Computed values

According to RPBE ΔSCF on r2SCAN+rVV10 geometries, a surface Ti atom (bonded to 8 Si, and to Cl of the adsorbate; 0.1 Å above the adsorbate-free surface's top heavy atom; one of 2 alike) beside reacted PCl3 (split into P (on Si and Ti) and 3 × Cl (on Ti)) on clean C54-TiSi2(001) slab (0.64 nm⁻² coverage) (remark: its lab check passed, but had no case like this; the thin slab distorts; the surface is metastable, as it has a lower form; its calibration, in a metal, may not carry over; other products may be lower) has an E_B(Ti 2p3/2) (E_F = 0, calibrated to one experimental line) of 454.20 eV.